DFT results

At the r²SCAN+rVV10 level, InGaSe3 (P6_1, no. 169) shows a Ga NQCC (absolute value) of 10.9 MHz and a highest ν_NQR(Ga) of 6.29 MHz.
At the r2SCAN level, Y3AlN2 (P63/mmc) shows a N NQCC (absolute value) of 0.156 MHz and a highest ν_NQR(N) of 0.117 MHz.
According to r2SCAN, Sc4PdGa2Al (R-3m, no. 166) has a Ga NQCC (absolute value) of 0.873 MHz, a highest ν_NQR(Ga) of 0.437 MHz, an electric field gradient Vzz at Al of -0.30 ×10²¹ V/m², a quadrupole asymmetry parameter for aluminum of 0.00, an Al NQCC (absolute value) of 1.08 MHz and a highest ν_NQR(Al) of 0.324 MHz.
According to r2SCAN, YSc2CuAl3Ge2 (Amm2, no. 38) has a Ge NQCC (absolute value) of 37.5 MHz and a highest ν_NQR(Ge) of 6.20 MHz.
According to r2SCAN, LiAg2InCl6 (R3, no. 146) has an In NQCC (absolute value) of 2.22 MHz and a highest ν_NQR(In) of 0.370 MHz.
According to r²SCAN+U+rVV10, MgV2I6 (C2/m, no. 12) has a V NQCC (absolute value) of 0.353 MHz and a highest ν_NQR(V) of 0.076 MHz.
According to r2SCAN, La2Ni2Zn (Cmmm, no. 65) has a Ni NQCC (absolute value) of 23.2 MHz, a highest ν_NQR(Ni) of 12.1 MHz, an electric field gradient Vzz at Zn of -5.70 ×10²¹ V/m², a quadrupole asymmetry parameter for zinc of 0.09, a Zn NQCC (absolute value) of 16.8 MHz and a highest ν_NQR(Zn) of 5.03 MHz.
According to r2SCAN, Hf2TaNi (P4/mmm, no. 123) has a Ta NQCC (absolute value) of 139 MHz, a highest ν_NQR(Ta) of 29.8 MHz, an electric field gradient Vzz at Ni of -2.04 ×10²¹ V/m², a quadrupole asymmetry parameter for nickel of 0.00, a Ni NQCC (absolute value) of 7.98 MHz and a highest ν_NQR(Ni) of 3.99 MHz.
At the r2SCAN level, kieserite-type MgSeO4·H2O shows a H NQCC (absolute value) of 0.214 MHz, a highest ν_NQR(H) of 0.165 MHz, an electric field gradient Vzz at Se of -2.08 ×10²¹ V/m² and a quadrupole asymmetry parameter for selenium of 0.86.
According to r2SCAN, NiAs-type TiSb (P63/mmc) has a Sb NQCC (absolute value) of 45.8 MHz and a highest ν_NQR(Sb) of 13.7 MHz.
At the r2SCAN level, Ba8SrGa2 (C2/m) shows a Ga NQCC (absolute value) of 19.0 MHz and a highest ν_NQR(Ga) of 10.8 MHz.
At the r2SCAN level, BaPdAl (Pbcm, no. 57) shows a Pd NQCC (absolute value) of 142 MHz, a highest ν_NQR(Pd) of 42.7 MHz, an electric field gradient Vzz at Al of -2.21 ×10²¹ V/m², a quadrupole asymmetry parameter for aluminum of 0.19, an Al NQCC (absolute value) of 7.83 MHz and a highest ν_NQR(Al) of 2.33 MHz.